Simulation summary

Crystal	Space group	Method	Volume [Å³/atom]
Hf7ZrC2N2	C2	r²SCAN	16.1
Ta3W4	I4/mmm	EAM (force field)	16.6
FrNaS	Cmcm	r²SCAN	37.1
Cu2HgSnS2Se2	P1	GAM	25.2
CsCaInBr6	P312	r²SCAN	41.2
Zr2TiGa2	P4/mbm	PBEsol	18.4
Sc2CuAuGa2	Pmc2_1	r²SCAN	17.4
Cu2Al3	P-3m1	r²SCAN	14.5